DFT results

[DFT (PBEsol)] rock salt GaN [Fm-3m], (001) slab, thickness t = 10.6 Å: mean distance to the nearest neighbour = 2.094 Å, distance between the film's outermost nuclei = 8.467 Å, shortest distance between two atoms = 2.070 Å
[DFT (PBEsol)] YScInN3 [I4mm], (110) slab, thickness t = 4.7 Å: mean distance to the nearest neighbour = 2.205 Å, distance between the film's outermost nuclei = 2.430 Å, shortest distance between two atoms = 2.078 Å
[DFT (PBEsol)] ordered RuGe0.5Si0.5 [P2_1], (001) slab, thickness t = 14.3 Å: mean distance to the nearest neighbour = 2.396 Å, distance between the film's outermost nuclei = 13.38 Å, shortest distance between two atoms = 2.312 Å
[DFT (PBEsol)] NbC [P6_3/mmc], (11-20) slab, thickness t = 7.8 Å: mean distance to the nearest neighbour = 2.139 Å, distance between the film's outermost nuclei = 6.194 Å, shortest distance between two atoms = 2.085 Å
[DFT (PBEsol)] Pb3SeTe2 [I4/mmm], (110) slab, thickness t = 9.5 Å: mean distance to the nearest neighbour = 3.042 Å, distance between the film's outermost nuclei = 6.348 Å, shortest distance between two atoms = 2.903 Å
[DFT (PBEsol)] ordered CrOBr0.75Cl0.25, atomically thin sheet: mean distance to the nearest neighbour = 2.114 Å, height between the outermost atoms = 5.344 Å, lattice constant a = 6.457 Å, lattice constant b = 7.664 Å, mean distance from Br to its 2 nearest neighbours = 2.450 Å, mean distance from Cl to its 2 nearest neighbours = 2.307 Å
[rVV10] ordered W0.5Mo0.5Te2 [Pmma], atomically thin sheet, layer count 3: mean distance to the nearest neighbour = 2.765 Å, height between the outermost atoms = 17.91 Å, mean spacing of the layers = 7.125 Å
[rev-vdW-DF2] α-SnSe [Pnma], atomically thin sheet, layer count 3: mean distance to the nearest neighbour = 2.755 Å, height between the outermost atoms = 14.57 Å, mean spacing of the layers = 5.822 Å
[r2SCAN meta-GGA] NbAsP [C2/m], (100) slab, thickness t = 7.9 Å: mean distance to the nearest neighbour = 2.416 Å, distance between the film's outermost nuclei = 6.305 Å, shortest distance between two atoms = 2.163 Å
[DFT (PBEsol)] Ni2Al5 [C2/m], (100) slab, thickness t = 8.9 Å: mean distance to the nearest neighbour = 2.426 Å, distance between the film's outermost nuclei = 7.779 Å, shortest distance between two atoms = 2.360 Å
[PBE+D3(BJ)] Bi2Sb2SeTe5 [Pm], sheet, 1 layer: mean distance to the nearest neighbour = 3.024 Å, height between the outermost atoms = 7.494 Å, lattice constant a = 4.254 Å, lattice constant b = 7.363 Å
[r2SCAN+D3(BJ)] BiSbSe2Te [R3m], sheet, 3 layers: mean distance to the nearest neighbour = 2.899 Å, height between the outermost atoms = 27.00 Å, mean spacing of the layers = 9.902 Å